* orthorhombic ordered NaCl0.6Br0.4 (#71): optB88-vdW computed energy gap 4.40 eV
* Sr2MnB2O6 (P21/c): PBE+U largest local spin magnetic moment μ_spin 4.620 μB
* trigonal ordered W0.25Mo0.75SSe (#156): PBE+D3(BJ) lattice parameter a 3.212 Å, c-axis lattice parameter 24.85 Å, density 6.848 g/cm3, average nearest-neighbor distance 2.456 Å, minimum first-shell coordination distance d_min of Mo 2.405 Å, longest Mo bond length in the first coordination shell 2.523 Å
* rhombohedral ordered In0.5GaAl0.5S3 (#146): GGA-PBEsol E_f -0.69 eV/atom
* ScVNi2 (P4/mmm): LDA average DOS within approximately ±0.2 eV of the Fermi level 1.276 states/eV per atom, average Fermi velocity 2.340 10⁵ m/s
* alpha-Zr (P63/mmc): GGA-PBE lattice parameter a 3.233 Å, c-axis lattice parameter 5.172 Å, density 6.471 g/cm3, average nearest-neighbor distance 3.189 Å, minimum first-shell coordination distance d_min of Zr 3.189 Å, longest Zr bond length in the first coordination shell 3.233 Å; vs measured: a = 3.231, c = 5.146 Å (α, hexagonal), density 6500 kg/m³ (343 K)
* trigonal GaB5P3As3 (#156), [0001] axis strained uniaxially by +1%: WC average DOS within approximately ±0.4 eV of the Fermi level 0.179 states/eV per atom
* orthorhombic HfTi2SiO8 (#47), 7.5 GPa: r²SCAN mean atomic volume 10.1 A^3/atom
* orthorhombic SnO (#31), +0.5% (010) biaxial strain: HSE06@PBE computed energy gap 2.01 eV; vs measured: unstrained SnO (P4/nmm): band gap 0.7 eV (indirect, approximate)
* orthorhombic Ru3IrO8 (#65): MACE-MPA-0 (machine-learned potential) (remark: without LO-TO splitting) maximum zone-center phonon frequency (no LO-TO splitting) 606 cm⁻¹
* monoclinic Cd3In2GeO8 (#8), [100] axis strained uniaxially by -3%: PBE0@PBE computed minimum direct band gap 2.813 eV
* hexagonal Pt3Pd3GeSi2 (#189), +3.6% (0001) biaxial strain, out-of-plane dimension fixed: PET-OMat-S (machine-learned potential) E_strain 45.84 meV/atom, average of the two in-plane principal stresses (tension taken as positive) 11.82 GPa
* hexagonal AuAg (#187): r²SCAN average DOS within approximately ±0.2 eV of the Fermi level 0.278 states/eV per atom
* Hf2N (P42/mnm): GGA-PBE average DOS within approximately ±0.2 eV of the Fermi level 0.417 states/eV per atom
* tetragonal Bi2FeAlO6 (#123), 6 GPa: GGA-PBE (remark: doubtful) net magnetization 0.25 μ_B/atom
* monoclinic HfNb2MoN4 (#8), [001] axis strained uniaxially by +0.75%: GGA-PBE computed energy gap 0.00 eV
* ScZrRu3Ni3 (P-4m2), at 5 GPa: PET-MAD-S 1.6 (machine-learned potential) mean atomic volume 13.6 A^3/atom
* tetragonal Ba3V2O7 (#139): GGA-PBE mean atomic volume 14.0 A^3/atom
* tetragonal YCu4Al8 (#139): GGA-PBE E_f -0.32 eV/atom
* tetragonal ordered In0.5Al0.5P (#115): GFN1-xTB (tight binding) mean atomic volume 23.8 A^3/atom
* tetragonal MgLaLuO4 (#107), 9 GPa: GGA-PBEsol mh* (harmonic average over directions) 2.421 m0
* orthorhombic FeMn2Pt (#47), in the FePd2Pt lattice: GGA-PBEsol average nearest-neighbor distance 2.673 Å, mean bond length between the Mn site and its 12 nearest neighbours 2.711 Å
* tetragonal LaOBiS2, +1.5% strain along the [110] axis, no transverse cell relaxation: PBE+rVV10L (remark: doubtful) mh* (harmonic average over directions) 1.711 m0
* rhombohedral C3Si2 (#160): GGA-PBE density 3.113 g/cm3, average nearest-neighbor distance 1.755 Å, lattice parameter a 2.792 Å, c-axis lattice parameter 43.70 Å, mean bond length between the C site and its 4 nearest neighbours 1.707 Å
* orthorhombic WP, +1% strain along the [100] axis, no transverse cell relaxation: GGA-PBE average nearest-neighbor distance 2.482 Å, minimum first-shell coordination distance d_min of W 2.482 Å, longest W bond length in the first coordination shell 2.568 Å
* Hf3NbO8 (P-4m2), -0.8% biaxial strain in the (110) plane: PET-MAD-S 1.6 (machine-learned potential) mean atomic volume 10.8 A^3/atom
* rhombohedral ordered Zr0.2Ti0.8N (#166): GGA-PBEsol E_f -1.92 eV/atom
* HfO2 (Pca21), +1.5% biaxial strain in the (001) plane: HSE06@PBE computed minimum direct band gap 6.546 eV; vs measured: unstrained HfO2 (phase not stated): smallest direct gap 5.9 eV
* WO3 (P4/nmm), +0.75% uniaxial strain along [001]: GGA-PBEsol (remark: without LO-TO splitting) maximum zone-center phonon frequency (no LO-TO splitting) 1036 cm⁻¹
* orthorhombic Cs4Si3S3 (#42): r²SCAN mean atomic volume 35.9 A^3/atom
* rhombohedral Ag2Ni3 (#166): EAM (force field) (remark: without LO-TO splitting) maximum zone-center phonon frequency (no LO-TO splitting) 276 cm⁻¹
* monoclinic MgMnS2 (#8): PBE+U (remark: not the ground state) largest local spin magnetic moment μ_spin 4.448 μB